two-atom system of uncharged Al and Co in free space, lowest-energy state found, separate α and β spatial orbitals / scalar-relativistic LDA (remark: unlike r2SCAN's) / 2M_S at R = 1.4 Å 0.00
electron-impact cracking of CoH(CO)<sub>4</sub> gas to CoH(CO)<sub>3</sub>⁺ + CO + 2e⁻ / PBE0-D3(BJ)//ωB97X-D3(BJ) (remark: not checked against measurements; the double hybrid and the other functionals disagree) / thermodynamic threshold (T = 0 K) 9.02 eV
H-terminated Si(110) (one H per surface Si atom), etch step (*Si)(*SiH)2SiH + HF(g) → (*Si)(*SiH)SiHF + *SiH2 (HF breaking the Si-Si chain bond), periodic slab with a lateral area of 1.25 nm² / r²SCAN+rVV10 (remark: this method missed its lab check on barriers) / activation energy E<sub>a</sub> with respect to the adsorbed reactant state 1.90 eV / TS energy relative to isolated reactants 1.74 eV / E<sub>a</sub> (reverse) 1.97 eV
bare TiC(100), etch step NF3(g) → F (on 1 Ti) + NF2 (on 1 Ti) (NF3 breaking its N-F bond), 1.21 nm² cell / r²SCAN+rVV10 (remark: a structure isn't fully relaxed) / fluorine-nitrogen distance in the transition-state geometry, for the bond that breaks 1.61 Å / lower bound on the barrier's imaginary frequency along the reaction coordinate at the transition state 492 1/cm